DFT results

Within r2SCAN, a random substitutional alloy of Be₀.₈₇₅Zn₀.₁₂₅SiN₂ in Pna2₁, #33 is found to have an E_mix of 20.1 meV/atom, a solid-solution interaction parameter W of 0.735 eV per shared site, a crystallographic density D_x of 3.49 g cm⁻³ and a relative volume of mixing ΔV_mix/V_Vegard of 0.3 %.
Within r2SCAN+rVV10, a random substitutional alloy of Hf₀.₉₅₂Co₀.₀₄₈S₂ in P3̄m1, #164 is found to have an E_mix of 23.5 meV/atom, a solid-solution interaction parameter W of 1.555 eV per shared site, a crystallographic density D_x of 5.98 g cm⁻³ and a relative volume of mixing ΔV_mix/V_Vegard of -0.2 %.